DFT results

crystal & symmetry & case & method & remark & photoluminescence linewidth at 0 K for recombination of a valence-band hole with the defect in charge state -1 [eV] \\
\hline
monoclinic HfO2 & P21/c & interstitial Li, net spin 1 μB at charge 0 and 0 μB at charge -1 & DD-r2SCAN & one charge is never the lowest (negative U); the host also self-traps holes; such values missed their lab check & 0.49 \\